| compound | symmetry | system | functional | remark | surface energy referenced to the bulk and molecular H2 [J/m^2] |
|---|---|---|---|---|---|
| ST12 germanium(001) surface | - | 3.6 Å film with H-terminated surfaces | PET-OMat-S (machine-learned potential) | - | 0.233 |
| SiGe(100) surface | Iba2 | 6.8 Å film with H-terminated surfaces | r²SCAN | doubtful: it includes the strain energy of another functional's geometry | 0.136 |